isolated W adatom on the bare RuAl(110) surface by r²SCAN+rVV10 (remark: this method missed its lab check on metal adatoms; the slab's magnetism may be an artefact) -> adsorption energy referenced to the isolated gas-phase atom (negative if bound) -6.248 eV
β-Si3N4(0001) with 6.0 NH2 and 6.0 NH per nm², N atom (in CH5InN; bonded to 2 H and In; accepting 2 H bonds from N) of the adsorbed product of the step N-InMe2* + NH3 → N-InMe(NH2)* + CH4 (earlier: InMe3 binds at N-H and loses Me as CH4), coverage 0.67 per nm² by r²SCAN on r²SCAN+rVV10 geometries (remark: the product may have lower forms) -> ground-state q<sub>Bader</sub>(N) -1.32 e, Q<sub>Bader</sub> of N (final state, incl. core-hole charge) -1.20 e, Bader electrons gained by the adsorbate upon core-hole creation (overestimates the charge transfer) 0.22